Calculated properties

LAK predicts that CaMg4Mn (P-6m2, #187) has a magnetic moment of 0.70 μB/atom.